Calculated properties

SevenNet-0 (machine-learned potential) predicts that tetragonal Al₄Nb₂Sc in I4/mmm, No. 139 has a minimum optical phonon frequency ω_min at the Γ point (imaginary modes negative) of 12.48 cm^-1.
r2SCAN gives Hg4SSe3 in R3m a minimum optical phonon frequency ω_min at the Γ point (imaginary modes negative) of 17.16 cm^-1.
r2SCAN gives trigonal GaInTe in P3m1, No. 156 a minimum optical phonon frequency ω_min at the Γ point (imaginary modes negative) of 65.71 cm^-1.
r2SCAN gives KAlO2 in P63/mmc a minimum optical phonon frequency ω_min at the Γ point (imaginary modes negative) of 96.19 cm^-1, a direction-averaged optical dielectric constant of 3.050, a long-wavelength refractive index n_∞ averaged over polarisation directions of 1.747 and a birefringence Δn (n_e − n_o) of 0.018. Experimentally, KAlO2 (cubic, Fd-3m) has a refractive index of 1.603 (single crystal, at 589 nm).
HSE06 gives orthorhombic Al₄GeHfO₁₀ in Amm2, No. 38 (at 5 gigapascals) a minimum optical phonon frequency ω_min at the Γ point (imaginary modes negative) of 127.6 cm^-1.
HSE06 predicts that cubic ZnPd₃ in Pm3̄m, No. 221 ((001) in-plane biaxial strain of -1.5%) has a minimum optical phonon frequency ω_min at the Γ point (imaginary modes negative) of 123.7 cm^-1.
HSE03 predicts that orthorhombic CuAuZr₂ in Cmmm, No. 65 has a minimum optical phonon frequency ω_min at the Γ point (imaginary modes negative) of 71.76 cm^-1.
BEEF-vdW predicts that BiAsSe in C2/m (at 1 GPa) has a minimum optical phonon frequency ω_min at the Γ point (imaginary modes negative) of -29.68 cm^-1.
PBEsol predicts that monoclinic Mo₂Nb₂CN₃ in Pm, No. 6 has a minimum optical phonon frequency ω_min at the Γ point (imaginary modes negative) of 218.5 cm^-1, an e-ph coupling constant of 0.233 and a 300 K electron mean free path of 11.93 nm.
PET-MAD-S 1.6 (machine-learned potential) gives orthorhombic K₂RbH₃ in Immm, No. 71 a minimum optical phonon frequency ω_min at the Γ point (imaginary modes negative) of -239.4 cm^-1.
r2SCAN predicts that Bi3InO in Pm-3m (remark: doubtful) has a minimum optical phonon frequency ω_min at the Γ point (imaginary modes negative) of -64.06 cm^-1.
r²SCAN+D3(BJ) gives trigonal SnNbS₂Se₂ in P3̄m1, No. 164 ((0001) in-plane biaxial strain of -1.2%) a minimum optical phonon frequency ω_min at the Γ point (imaginary modes negative) of 28.54 cm^-1.
r²SCAN+D3(BJ) gives tetragonal Cu₂BaO₂ in I4₁/amd, No. 141 (applied [001]–[100] shear of +6.75%) a minimum optical phonon frequency ω_min at the Γ point (imaginary modes negative) of 47.93 cm^-1, a direction-averaged optical dielectric constant of 5.631 and a long-wavelength refractive index n_∞ averaged over polarisation directions of 2.373.
PBEsol predicts that NaO3 in P21 (at 5 GPa) (remark: doubtful: the cell's symmetry or starting geometry may have kept it from a lower structure) has a minimum optical phonon frequency ω_min at the Γ point (imaginary modes negative) of 75.66 cm^-1.
SevenNet-l3i5 (machine-learned potential) predicts that tetragonal ZnCu₅Se in P4/mmm, No. 123 has a minimum optical phonon frequency ω_min at the Γ point (imaginary modes negative) of 77.24 cm^-1.
r2SCAN gives trigonal SnScIO₆ in P312, No. 149 ((0001) in-plane biaxial strain of -1.2%) a minimum optical phonon frequency ω_min at the Γ point (imaginary modes negative) of 47.33 cm^-1, a direction-averaged optical dielectric constant of 4.941 and a long-wavelength refractive index n_∞ averaged over polarisation directions of 2.223.